Relaxed structures from a DFT study of C on As's site next to a vacancy of B in BAs (F-43m)

They can include metastable forms and reference structures, such as a clean host or a free molecule. Learned potentials proposed many of the starting structures, and made any amorphous part.

A periodic cell (As127B127C, charge -1, net moment 3 μB), relaxed in DD-r2SCAN (10.7% exact exchange):
255
Lattice="-9.5469 9.5469 9.5469 9.5469 -9.5469 9.5469 9.5469 9.5469 -9.5469" pbc="T T T"
As 8.355 8.361 -8.356
B 9.544 7.164 -7.163
B 7.157 9.554 -7.158
As 8.353 5.97 -5.967
As 5.969 8.359 -5.97
B 4.771 4.773 -4.772
B 9.548 4.775 -4.773
B 7.156 7.164 -4.775
B 4.774 9.549 -4.775
As 3.576 3.577 -3.577
As 8.355 3.581 -3.58
As 13.15 3.581 -3.557
As 5.964 5.968 -3.579
As 10.743 5.971 -3.581
As 3.578 8.353 -3.579
As 8.351 8.376 -3.604
As 5.967 10.749 -3.592
As 3.577 13.128 -3.577
B 9.55 2.388 -2.385
B 2.377 4.763 -2.378
B 7.159 4.775 -2.387
B 11.94 4.776 -2.382
B 4.765 7.156 -2.383
B 9.545 7.173 -2.4
B 2.379 9.535 -2.38
B 7.156 9.551 -2.393
B 4.772 11.932 -2.39
B 2.383 14.318 -2.383
B 14.365 2.397 -2.343
As 8.355 1.196 -1.191
As 13.145 1.203 -1.183
As 1.184 3.557 -1.185
As 5.966 3.581 -1.192
As 10.745 3.582 -1.192
As 3.567 5.958 -1.189
As 8.353 5.973 -1.2
As 1.183 8.334 -1.183
As 5.962 8.353 -1.197
As 3.576 10.734 -1.193
As 1.19 13.124 -1.191
As 5.966 13.125 -1.196
As 3.579 15.511 -1.191
As 1.198 17.892 -1.198
B 9.55 0.001 0.002
B 14.365 0.043 0.011
B 2.395 2.372 -0.014
B 7.16 2.388 0.002
B 11.941 2.391 0.005
B 4.769 4.77 0.002
B 9.548 4.777 -0.003
B 2.342 7.114 0.011
B 7.158 7.161 -0.002
B -0.006 9.538 0.005
B 4.759 9.533 0.001
B 2.384 11.93 0.002
B 7.156 11.93 -0.001
B -0.003 14.32 0.002
B 4.773 14.317 0
B 2.388 16.703 -0.001
B -0.147 4.514 0.146
C -0.923 3.309 0.923
As 3.576 -1.19 1.191
As 8.355 -1.193 1.195
As 13.15 -1.171 1.195
As 1.184 1.202 1.17
As 5.966 1.194 1.195
As 10.745 1.194 1.195
As 15.592 1.261 1.201
As 3.572 3.577 1.191
As 8.354 3.581 1.195
As 13.138 3.584 1.197
As 1.124 5.888 1.201
As 5.963 5.966 1.193
As 10.742 5.967 1.192
As -1.198 8.341 1.197
As 3.556 8.329 1.195
As 8.352 8.354 1.192
As 1.191 10.734 1.195
As 5.959 10.733 1.193
As -1.195 13.126 1.195
As 3.579 13.125 1.195
As 1.192 15.514 1.195
B -0.147 2.532 2.128
B 4.771 -2.385 2.386
B 9.548 -2.386 2.389
B 14.322 -2.383 2.39
B 2.377 0.009 2.376
B 7.159 -0.001 2.388
B 11.94 0.004 2.39
B 4.769 2.388 2.384
B 9.548 2.383 2.39
B 14.345 2.407 2.391
B 2.378 4.775 2.389
B 7.158 4.773 2.387
B 11.937 4.774 2.388
B -0.021 7.134 2.391
B 4.769 7.158 2.39
B 9.546 7.159 2.384
B -2.388 9.542 2.388
B 2.382 9.54 2.39
B 7.158 9.546 2.387
B 0.002 11.932 2.39
B 4.772 11.931 2.389
B -2.388 14.321 2.387
B 2.386 14.32 2.388
As -1.201 1.261 3.501
As 1.124 3.587 3.502
As 3.578 -3.579 3.582
As 8.353 -3.581 3.583
As 13.125 -3.579 3.582
As 1.189 -1.182 3.572
As 5.964 -1.193 3.582
As 10.743 -1.194 3.584
As 3.567 1.197 3.572
As 8.353 1.186 3.587
As 13.138 1.202 3.579
As -3.577 3.623 3.576
As 5.963 3.579 3.58
As 10.742 3.579 3.58
As -1.237 5.963 3.576
As 3.574 5.964 3.577
As 8.353 5.967 3.581
As 1.184 8.341 3.579
As -3.586 8.357 3.585
As 5.964 8.354 3.582
As 10.738 8.353 3.578
As -1.193 10.738 3.58
As 3.58 10.736 3.584
As -3.581 13.127 3.581
As 1.199 13.126 3.587
B -0.012 0.043 4.728
B -2.392 2.407 4.748
B 2.342 2.397 4.728
B -0.021 4.777 4.748
B 4.775 -4.771 4.778
B 9.544 -4.776 4.778
B 2.382 -2.38 4.77
B 7.156 -2.389 4.778
B 11.929 -2.391 4.781
B 4.765 0.004 4.77
B 9.545 -0.014 4.787
B 7.158 2.384 4.774
B 11.936 2.385 4.774
B -4.776 4.778 4.775
B 4.769 4.776 4.772
B 9.546 4.77 4.773
B -2.392 7.161 4.775
B 2.384 7.159 4.773
B 7.16 7.161 4.775
B 11.929 7.16 4.774
B 0.001 9.543 4.774
B 9.547 9.544 4.77
B -4.775 9.55 4.774
B 4.776 9.551 4.781
B -2.385 11.933 4.773
B 2.399 11.934 4.787
As 1.183 1.203 5.948
As 3.556 3.581 5.943
As 8.355 -5.97 5.975
As 5.969 -3.584 5.972
As 10.736 -3.589 5.979
As 3.578 -1.192 5.966
As 8.351 -1.218 5.99
As 5.962 1.189 5.966
As 10.74 1.187 5.971
As -1.198 3.584 5.955
As 8.352 3.578 5.967
As -3.586 5.971 5.971
As 1.184 5.965 5.955
As 5.964 5.968 5.968
As 10.738 5.964 5.967
As -5.967 8.352 5.966
As -1.195 8.356 5.97
As 3.58 8.355 5.968
As 8.355 8.357 5.97
As -3.579 10.742 5.967
As 1.198 10.74 5.971
As 5.974 10.744 5.979
B 2.379 0.006 7.149
B 4.759 2.387 7.147
B 7.157 -4.772 7.168
B 4.774 -2.388 7.163
B 9.535 -2.433 7.204
B 7.156 -0.007 7.165
B -0.006 2.392 7.152
B 9.545 2.383 7.162
B -2.388 4.774 7.156
B 2.382 4.776 7.154
B 7.158 4.773 7.16
B -4.775 7.16 7.164
B 0.001 7.161 7.157
B 4.776 7.167 7.164
B 9.547 7.156 7.158
B -7.157 9.543 7.156
B -2.386 9.55 7.164
B 2.397 9.553 7.167
B 7.17 9.556 7.169
B -4.77 11.932 7.158
As 1.193 -1.19 8.348
As -1.196 1.194 8.348
As 3.576 1.193 8.348
As 1.191 3.582 8.348
As 5.959 3.579 8.347
As -5.959 10.735 8.349
As 8.376 -8.345 8.363
As 6.045 -5.96 8.422
As 8.346 -3.659 8.422
As 3.591 -3.582 8.363
As 5.967 -1.206 8.363
As 8.351 1.188 8.355
As -1.193 5.967 8.351
As 3.58 5.971 8.35
As 8.351 5.967 8.354
As -3.579 8.353 8.356
As 1.198 8.357 8.353
As 5.974 8.365 8.358
B 2.389 -2.386 9.546
B -0.002 0.001 9.544
B 4.772 -0.004 9.546
B 2.384 2.388 9.544
B 7.156 2.385 9.544
B 0.002 4.777 9.545
B 4.772 4.775 9.545
B -2.385 7.159 9.547
B 2.399 7.173 9.548
B 7.162 7.164 9.549
B -9.533 9.538 9.533
B -4.77 9.544 9.546
B 4.798 -4.77 9.568
B 7.155 -2.413 9.568
B 7.418 -7.015 9.693
As 3.577 -1.191 10.741
As 1.19 1.196 10.738
As 5.966 1.191 10.739
As -1.195 3.581 10.739
As 3.579 3.581 10.739
As -3.581 5.967 10.741
As 1.199 5.973 10.74
As 5.966 5.97 10.74
As 5.97 -3.585 10.784
B 4.771 -2.386 11.938
B 2.383 0.003 11.932
B -0.003 2.388 11.933
B 4.773 2.386 11.931
B -2.388 4.773 11.935
B 2.386 4.774 11.934
As 3.575 -3.575 13.132
As -1.195 1.194 13.127
As 3.579 1.195 13.125
As -3.581 3.579 13.13
As 1.192 3.581 13.128
B -2.385 2.388 14.325
B 2.388 2.385 14.317
As 1.198 1.188 15.505
B 0.014 2.372 16.699

A periodic cell (As127B127C, charge -2, net moment 2 μB), relaxed in DD-r2SCAN (10.7% exact exchange):
255
Lattice="-9.5469 9.5469 9.5469 9.5469 -9.5469 9.5469 9.5469 9.5469 -9.5469" pbc="T T T"
As 8.354 8.359 -8.354
B 9.546 7.162 -7.163
B 7.156 9.551 -7.157
As 8.355 5.969 -5.965
As 5.967 8.356 -5.967
B 4.77 4.772 -4.77
B 9.552 4.776 -4.769
B 7.157 7.162 -4.774
B 4.767 9.539 -4.768
B 7.112 11.931 -4.789
B 4.781 14.28 -4.782
As 3.575 3.578 -3.575
As 8.358 3.582 -3.577
As 13.155 3.583 -3.551
As 5.964 5.967 -3.577
As 10.749 5.97 -3.574
As 3.576 8.347 -3.576
As 8.35 8.374 -3.6
As 5.968 10.732 -3.582
As 3.579 13.126 -3.579
B 4.777 2.386 -2.388
B 9.555 2.391 -2.381
B 2.375 4.762 -2.375
B 7.161 4.774 -2.385
B 11.95 4.78 -2.372
B 4.764 7.152 -2.379
B 9.547 7.173 -2.398
B 2.379 9.534 -2.379
B 7.148 9.538 -2.384
B 4.769 11.924 -2.39
B 2.382 14.309 -2.382
B 14.37 2.4 -2.336
As 8.357 1.196 -1.191
As 13.148 1.204 -1.178
As 1.18 3.559 -1.18
As 5.966 3.581 -1.191
As 10.753 3.582 -1.185
As 3.567 5.957 -1.187
As 8.356 5.972 -1.197
As 1.183 8.337 -1.183
As 5.963 8.344 -1.189
As 3.576 10.733 -1.193
As 8.349 10.74 -1.204
As 1.189 13.126 -1.189
As 5.966 13.124 -1.202
As 3.582 15.508 -1.198
As 1.199 17.89 -1.199
B 9.552 0.002 0.002
B 14.367 0.041 0.016
B 2.391 2.371 -0.013
B 7.162 2.388 0.002
B 11.953 2.397 0.015
B 4.768 4.769 0.004
B 9.552 4.777 0
B 2.342 7.116 0.012
B 7.157 7.155 0.004
B 4.759 9.531 0.003
B -0.003 9.55 0.002
B 2.386 11.932 0.002
B 7.156 11.93 -0.005
B -0.003 14.319 0.003
B 2.392 16.7 -0.004
B -0.152 4.519 0.152
C -0.921 3.307 0.921
As 8.355 -1.194 1.193
As 13.147 -1.173 1.196
As 1.179 1.2 1.173
As 5.966 1.193 1.193
As 10.75 1.193 1.198
As 15.581 1.26 1.215
As 3.569 3.578 1.192
As 8.357 3.58 1.196
As 13.16 3.579 1.217
As 1.123 5.9 1.205
As 5.963 5.964 1.196
As 10.749 5.965 1.195
As 3.557 8.332 1.197
As -1.189 8.358 1.189
As 8.354 8.353 1.192
As 1.196 10.741 1.195
As 5.961 10.734 1.192
As -1.196 13.127 1.196
As 3.582 13.127 1.193
As 1.194 15.513 1.194
B -0.154 2.53 2.131
B 4.772 -2.386 2.385
B 14.321 -2.385 2.39
B 2.376 0.006 2.376
B 7.16 -0.001 2.387
B 11.93 -0.009 2.398
B 4.767 2.388 2.383
B 9.551 2.383 2.391
B 14.334 2.382 2.434
B 2.374 4.777 2.388
B 7.159 4.773 2.388
B 11.947 4.772 2.389
B -0.005 7.166 2.397
B 4.768 7.158 2.391
B 9.55 7.159 2.383
B -2.386 9.549 2.386
B 7.159 9.546 2.387
B 2.39 9.551 2.393
B 0.004 11.935 2.391
B 4.777 11.935 2.389
B -2.389 14.321 2.388
B 2.389 14.321 2.388
As -1.215 1.261 3.512
As 1.114 3.59 3.497
As -1.26 5.983 3.498
As 3.58 -3.579 3.583
As 8.35 -3.583 3.583
As 13.124 -3.58 3.582
As 1.188 -1.183 3.574
As 5.964 -1.192 3.582
As 10.735 -1.203 3.583
As 3.564 1.198 3.571
As 8.354 1.187 3.586
As 13.128 1.184 3.578
As 5.963 3.58 3.578
As 10.748 3.577 3.581
As 3.571 5.965 3.577
As 8.355 5.967 3.58
As -3.585 8.362 3.585
As 1.193 8.357 3.573
As 5.965 8.355 3.582
As -1.191 10.741 3.581
As 3.587 10.743 3.585
As -3.582 13.128 3.582
As 1.202 13.128 3.589
B -0.016 0.042 4.726
B 2.336 2.4 4.723
B -0.053 4.787 4.715
B 4.777 -4.77 4.78
B 9.543 -4.778 4.779
B 2.383 -2.38 4.771
B 7.156 -2.389 4.779
B 11.926 -2.395 4.783
B 4.764 0.005 4.769
B 9.543 -0.016 4.787
B 7.157 2.388 4.77
B 11.936 2.377 4.778
B 4.767 4.777 4.77
B 9.55 4.77 4.77
B -2.385 7.16 4.758
B 2.38 7.163 4.77
B 7.161 7.161 4.774
B 0.004 9.548 4.775
B -4.773 9.554 4.773
B 4.778 9.552 4.782
B -2.383 11.936 4.774
B 2.404 11.937 4.79
As 1.178 1.204 5.945
As -1.217 3.58 5.932
As 3.551 3.583 5.939
As -3.584 5.958 5.948
As 1.166 5.963 5.936
As 8.355 -5.969 5.978
As 5.97 -3.582 5.976
As 10.734 -3.59 5.98
As 3.579 -1.192 5.968
As 8.35 -1.215 5.99
As 5.962 1.196 5.96
As 10.739 1.186 5.971
As 8.353 3.58 5.964
As 5.964 5.968 5.966
As 10.745 5.961 5.964
As -5.962 8.349 5.962
As -1.198 8.354 5.96
As 3.578 8.355 5.968
As 8.357 8.355 5.97
As -3.578 10.743 5.968
As 1.2 10.742 5.972
As 5.976 10.744 5.982
B 2.378 0.009 7.147
B -0.015 2.398 7.14
B 4.756 2.39 7.143
B -2.389 4.773 7.147
B 2.372 4.78 7.143
B 7.159 -4.77 7.173
B 4.777 -2.384 7.167
B 9.535 -2.431 7.204
B 7.154 0.004 7.157
B 9.544 2.385 7.161
B 7.158 4.774 7.158
B -4.767 7.152 7.152
B -0.002 7.162 7.15
B 4.776 7.167 7.163
B 9.551 7.153 7.155
B -7.155 9.54 7.154
B -2.382 9.55 7.161
B 2.399 9.555 7.169
B 7.171 9.553 7.171
As 1.197 -1.191 8.35
As 3.574 1.195 8.346
As 1.185 3.582 8.34
As 5.958 3.581 8.344
As -1.195 5.965 8.344
As 3.574 5.97 8.344
As -3.578 8.35 8.349
As 1.197 8.356 8.35
As -5.96 10.734 8.349
As 8.373 -8.347 8.368
As 6.05 -5.957 8.433
As 3.61 -3.584 8.381
As 8.342 -3.648 8.424
As 5.973 -1.191 8.354
As 8.351 1.194 8.351
As 8.353 5.966 8.353
As 5.973 8.364 8.359
B 2.396 -2.385 9.549
B -0.002 0.003 9.541
B 4.772 0.001 9.543
B 2.381 2.391 9.539
B 7.155 2.388 9.543
B -4.771 4.77 9.543
B 0 4.777 9.541
B 4.769 4.776 9.541
B -2.384 7.159 9.543
B 2.398 7.172 9.547
B 7.163 7.162 9.548
B -9.533 9.534 9.533
B -4.769 9.542 9.543
B 4.831 -4.761 9.599
B 7.151 -2.382 9.553
B 7.416 -7.017 9.701
As 3.586 -1.193 10.745
As 1.191 1.196 10.737
As 5.966 1.194 10.738
As -1.196 3.58 10.737
As 3.577 3.582 10.736
As -3.58 5.967 10.738
As 1.196 5.972 10.738
As 5.965 5.969 10.739
As -5.971 8.355 10.737
As 6.046 -3.565 10.807
B 4.788 -2.387 11.933
B 2.386 0.003 11.929
B -0.003 2.388 11.932
B 4.772 2.389 11.93
B -2.388 4.773 11.934
B 2.385 4.774 11.933
B -0.004 7.155 11.936
As 6.012 -5.928 13.078
As 3.598 -3.589 13.131
As 1.197 -1.197 13.124
As -1.194 1.193 13.128
As 3.579 1.196 13.125
As -3.578 3.58 13.131
As 1.19 3.581 13.128
B 2.394 -2.395 14.313
B 0.003 -0.005 14.316
B -2.383 2.388 14.326
B 2.387 2.386 14.317
As 1.198 1.187 15.507
B 0.012 2.371 16.703

A periodic cell (As127B127C, net moment 2 μB), relaxed in r2SCAN:
255
Lattice="-9.5691 9.5691 9.5691 9.5691 -9.5691 9.5691 9.5691 9.5691 -9.5691" pbc="T T T"
B 7.175 9.565 -7.176
As 5.976 8.375 -5.977
As 10.758 8.361 -5.982
As 8.373 10.762 -5.98
As 5.977 13.156 -5.978
B 4.783 4.789 -4.784
B 14.349 4.786 -4.786
B 7.171 7.177 -4.784
B 11.958 7.175 -4.786
B 4.783 9.574 -4.784
B 9.569 9.564 -4.785
B 4.779 14.356 -4.78
As 3.586 3.587 -3.586
As 5.976 5.984 -3.586
As 10.758 5.979 -3.6
As 3.59 8.37 -3.591
As 8.373 8.375 -3.586
As 5.983 10.766 -3.589
As 3.581 13.153 -3.582
B 2.388 4.783 -2.388
B 7.175 4.785 -2.396
B 11.957 4.787 -2.398
B 4.783 7.177 -2.387
B 9.569 7.176 -2.397
B 2.393 9.567 -2.394
B 7.177 9.573 -2.388
B 4.787 11.963 -2.393
B 2.378 14.354 -2.378
As 1.193 3.585 -1.193
As 5.98 3.587 -1.198
As 10.763 3.59 -1.201
As 15.542 3.587 -1.203
As 3.588 5.978 -1.195
As 8.373 5.98 -1.198
As 1.203 8.36 -1.204
As 5.983 8.372 -1.195
As 3.6 10.757 -1.204
As 1.193 13.118 -1.194
As 3.578 15.544 -1.191
As 1.185 17.924 -1.186
B 2.39 2.389 0.001
B 7.172 2.389 -0.002
B 11.96 2.393 -0.003
B 16.741 2.39 -0.003
B -0.003 4.783 0.002
B 4.784 4.782 0.001
B 9.571 4.788 -0.002
B 2.392 7.173 0.002
B 7.178 7.176 0.001
B 0.009 9.559 -0.009
B 4.787 9.568 0.002
B 2.401 11.952 -0.009
B 4.782 14.352 0.001
B 2.349 16.701 0.009
B -0.006 19.13 0.005
B -0.162 14.099 0.161
C -0.906 12.867 0.905
As 13.155 -1.194 1.196
As 1.194 1.191 1.198
As 5.973 1.189 1.195
As 10.762 1.198 1.193
As 15.549 1.193 1.195
As -1.199 3.586 1.198
As 3.587 3.586 1.197
As 8.37 3.59 1.194
As 13.156 3.589 1.194
As 1.194 5.978 1.199
As 5.977 5.983 1.195
As 10.772 5.988 1.195
As -1.197 8.373 1.196
As 3.581 8.379 1.192
As 8.374 8.373 1.197
As 1.193 10.767 1.157
As 5.982 10.766 1.199
As 3.587 13.157 1.196
As 1.134 15.47 1.207
As -1.201 17.93 1.2
B -0.162 12.122 2.138
B 4.78 -2.395 2.394
B 14.353 -2.392 2.397
B 2.388 -0.006 2.395
B 7.174 -0.001 2.391
B 11.957 0.003 2.391
B 0.002 2.39 2.396
B 4.783 2.389 2.393
B 9.566 2.394 2.391
B 14.353 2.393 2.39
B -2.395 4.785 2.394
B 2.392 4.783 2.394
B 7.174 4.786 2.393
B 11.962 4.786 2.391
B -0.001 7.178 2.391
B 4.779 7.181 2.395
B 9.571 7.177 2.393
B -2.396 9.572 2.395
B 2.378 9.583 2.393
B 7.177 9.568 2.394
B 4.782 11.962 2.391
B 2.388 14.356 2.395
B -0.023 16.72 2.397
As -1.207 10.826 3.509
As 1.134 13.168 3.509
As 8.373 -3.586 3.591
As 13.154 -3.585 3.592
As 5.978 -1.195 3.59
As 10.763 -1.197 3.586
As 3.588 1.193 3.592
As 8.37 1.197 3.586
As 13.157 1.197 3.586
As 1.202 3.587 3.596
As 5.979 3.588 3.59
As 10.764 3.59 3.586
As -1.197 5.982 3.589
As 3.586 5.982 3.59
As 8.372 5.981 3.59
As -3.588 8.374 3.587
As 1.19 8.382 3.583
As 5.979 8.374 3.59
As 3.578 10.77 3.583
As 8.373 10.758 3.596
As -3.584 13.195 3.583
As 5.978 13.157 3.589
As -1.235 15.544 3.583
As 3.586 15.548 3.587
B -0.01 9.612 4.74
B 2.349 11.97 4.74
B 7.173 -2.388 4.789
B 11.956 -2.392 4.785
B 4.786 0.002 4.79
B 9.566 -0.001 4.781
B -2.391 2.393 4.785
B 2.405 2.392 4.798
B 7.178 2.393 4.786
B 11.962 2.394 4.781
B 0.002 4.785 4.785
B 4.786 4.786 4.788
B 9.568 4.783 4.786
B -2.395 7.18 4.783
B 2.389 7.182 4.783
B 7.174 7.174 4.788
B 11.958 7.174 4.79
B -4.784 9.571 4.783
B 4.778 9.571 4.783
B 9.568 9.555 4.798
B -2.398 11.983 4.76
B 7.175 11.959 4.785
B -0.023 14.358 4.76
As 5.978 -3.587 5.983
As 10.763 -3.592 5.981
As 3.588 -1.195 5.982
As 8.377 -1.19 5.987
As 1.201 1.195 5.984
As 5.985 1.201 5.99
As 10.773 1.188 5.968
As -1.195 3.589 5.981
As 3.611 3.591 6.004
As 8.372 3.588 5.982
As -3.591 5.982 5.983
As 1.198 5.984 5.98
As 5.981 5.979 5.982
As 10.759 5.975 5.99
As 8.37 8.349 6.004
As -5.983 8.372 5.982
As -1.2 8.395 5.957
As 3.586 8.374 5.98
As -3.588 10.771 5.969
As 1.185 10.775 5.963
As 5.976 10.762 5.98
As -1.201 13.161 5.969
As 3.565 13.16 5.957
B 7.174 -4.786 7.176
B 4.786 -2.387 7.18
B 9.566 -2.396 7.176
B 2.402 0.005 7.183
B 7.175 0.014 7.191
B 0.002 2.393 7.178
B 4.828 2.401 7.22
B 9.578 2.382 7.167
B -2.392 4.786 7.176
B 2.397 4.787 7.181
B 7.173 4.787 7.181
B 9.559 7.132 7.22
B -4.791 7.174 7.18
B -0.001 7.19 7.163
B 4.785 7.175 7.18
B -7.183 9.558 7.183
B -2.396 9.573 7.171
B 2.386 9.575 7.167
B 7.173 9.563 7.181
B -4.785 11.96 7.173
B -0.006 11.966 7.169
B 4.77 11.961 7.163
As 3.589 -3.585 8.37
As 8.37 -3.591 8.374
As 1.202 -1.193 8.373
As 5.985 -1.187 8.379
As -1.193 1.198 8.376
As 3.606 1.206 8.383
As 8.412 1.198 8.375
As -3.587 3.59 8.374
As 1.201 3.59 8.374
As 6.06 3.599 8.434
As 8.362 5.901 8.434
As -1.196 5.988 8.366
As 3.599 5.979 8.379
As -3.593 8.372 8.37
As 1.196 8.376 8.367
As 5.982 8.361 8.379
As -5.985 10.759 8.373
As -1.199 10.766 8.368
As 3.584 10.764 8.367
As 8.37 10.76 8.374
B 4.783 -4.784 9.567
B 2.405 -2.379 9.569
B 7.178 -2.391 9.57
B 0.002 0.001 9.57
B 4.828 0.043 9.578
B -2.392 2.394 9.571
B 2.399 2.397 9.574
B 0.001 4.788 9.566
B 4.809 4.789 9.592
B -2.394 7.177 9.567
B 2.396 7.176 9.569
B 7.171 7.151 9.592
B -4.799 9.555 9.569
B -0.002 9.57 9.566
B 4.784 9.564 9.569
B 7.431 2.553 9.73
As 5.979 -3.587 10.765
As 3.611 -1.174 10.768
As 1.201 1.197 10.767
As 6.06 1.257 10.776
As -1.195 3.59 10.767
As 3.599 3.592 10.769
As -3.591 5.981 10.765
As 1.198 5.98 10.764
As 5.986 5.975 10.803
As -6.004 8.349 10.768
As -1.198 8.373 10.763
B 4.786 -2.389 11.964
B 2.398 0.004 11.964
B 0.001 2.389 11.965
B 4.809 2.414 11.966
B -2.394 4.786 11.963
B 2.395 4.785 11.963
B -0.002 7.176 11.959
As 3.586 -3.587 13.159
As 1.198 -1.197 13.162
As 3.599 1.202 13.156
As 1.198 3.587 13.158
B 2.396 2.391 14.354
B -0.002 4.782 14.354
As 1.196 1.19 15.553
As -1.198 3.586 15.55
B -0.002 2.389 16.747
